First-principles data

GGA-PBEsol predicts that lithium zinc phosphide (LiZnP) (#216) ((001) biaxial strain, ε = -2%) has a static relative permittivity of 14.5. In the lab, unstrained LiZnP (zincblende, F-43m) shows a static permittivity of 9.6.
GGA-PBE predicts that zinc blende SiC (uniaxial strain ε = -3% along [110]) has a static relative permittivity of 10.3. In the lab, unstrained SiC (3C, F-43m) shows a static permittivity of 10.
GGA-PBEsol gives Ga6PN5 (#157) a static relative permittivity of 12.0.
r2SCAN+D4 gives wurtzite AlN (P63mc) (+2% biaxial strain in the (0001) plane) a static relative permittivity of 8.5. Experiment gives unstrained AlN (2H, P63mc) a static permittivity of 8.5.